First-principles data

According to r2SCAN, Mg2Pd9Te (P4/mmm) has a reflectance at 450 nm of 59 %, a reflectance at 550 nm of 63 %, a reflectance at 633 nm of 60 % and a reflectance at 650 nm of 60 %.
At the r2SCAN level, C4Sc2TaW (P2/m) shows a reflectance at 450 nm of 41 %, a reflectance at 550 nm of 45 %, a reflectance at 633 nm of 46 % and a reflectance at 650 nm of 46 %.
According to r2SCAN, MnRu5Ti6 (Immm) has a reflectance at 450 nm of 61 %, a reflectance at 550 nm of 63 %, a reflectance at 633 nm of 59 % and a reflectance at 650 nm of 58 %.
At the r2SCAN level, MgPd2Zn2 (P4/mbm) shows a reflectance at 450 nm of 54 %, a reflectance at 550 nm of 57 %, a reflectance at 633 nm of 57 % and a reflectance at 650 nm of 58 %.
At the r2SCAN level, B2C3Tb2 (Cmmm) shows a reflectance at 450 nm of 41 %, a reflectance at 550 nm of 47 %, a reflectance at 633 nm of 49 % and a reflectance at 650 nm of 48 %.
At the r2SCAN level, Au2InGa (C2/m) shows a reflectance at 450 nm of 86 %, a reflectance at 550 nm of 86 %, a reflectance at 633 nm of 83 % and a reflectance at 650 nm of 83 %.
At the r2SCAN level, Ir2Nb3V3 (R32) shows a reflectance at 450 nm of 63 %, a reflectance at 550 nm of 67 %, a reflectance at 633 nm of 66 % and a reflectance at 650 nm of 66 %.
At the r2SCAN level, MoRuZn (I4mm) shows a reflectance at 450 nm of 58 %, a reflectance at 550 nm of 52 %, a reflectance at 633 nm of 54 % and a reflectance at 650 nm of 55 %.
According to r2SCAN, Ga4Ir2Sc3 (C2/m) has a reflectance at 450 nm of 47 %, a reflectance at 550 nm of 48 %, a reflectance at 633 nm of 53 % and a reflectance at 650 nm of 54 %.
According to r2SCAN, YPtAgAu (F-43m) has a reflectance at 450 nm of 43 %, a reflectance at 550 nm of 48 %, a reflectance at 633 nm of 75 % and a reflectance at 650 nm of 78 %.
At the r2SCAN level, Ag2Al2La (P4/nmm) shows a reflectance at 450 nm of 55 %, a reflectance at 550 nm of 54 %, a reflectance at 633 nm of 52 % and a reflectance at 650 nm of 52 %.
According to r2SCAN, PrPt4B (P6/mmm) has a reflectance at 450 nm of 55 %, a reflectance at 550 nm of 60 %, a reflectance at 633 nm of 61 % and a reflectance at 650 nm of 62 %.
At the r2SCAN level, NbWSi4 (C2/m) shows a reflectance at 450 nm of 49 %, a reflectance at 550 nm of 51 %, a reflectance at 633 nm of 43 % and a reflectance at 650 nm of 43 %.
At the r2SCAN level, IrMg2 (I4/mmm) shows a reflectance at 450 nm of 44 %, a reflectance at 550 nm of 48 %, a reflectance at 633 nm of 58 % and a reflectance at 650 nm of 61 %.
At the r2SCAN level, GaLa4Pt3 (Pmm2) shows a reflectance at 450 nm of 44 %, a reflectance at 550 nm of 44 %, a reflectance at 633 nm of 46 % and a reflectance at 650 nm of 48 %.
According to r2SCAN, Sr2CuIn3 (Fmmm) has a reflectance at 450 nm of 44 %, a reflectance at 550 nm of 49 %, a reflectance at 633 nm of 60 % and a reflectance at 650 nm of 61 %.